Calculated properties

Formula & System & Functional & Result \\
\hline
gaseous SeMe(OSiMe3)⁻ & doublet, anion of: methyl(trimethylsiloxo)selenium & ωB97X-D3(BJ) & Hirshfeld charge on Se -0.18 e; sum of Hirshfeld atomic charges over the CH3 ligand -0.10 e; Hirshfeld charge on the trimethylsiloxo ligand -0.72 e; unpaired spin population on selenium from Hirshfeld analysis 0.68; Hirshfeld-partitioned spin population of the methyl fragment 0.04; Hirshfeld spin population on the trimethylsiloxo ligand 0.28 \\
gaseous Se(OiPr)2⁻ & doublet, anion of: diisopropoxoselenium & ωB97X-D3(BJ) & Hirshfeld charge on Se -0.08 e; Hirshfeld charge on each isopropoxo ligand -0.46 e; unpaired spin population on selenium from Hirshfeld analysis 0.68; Hirshfeld spin population on each isopropoxo ligand 0.16 \\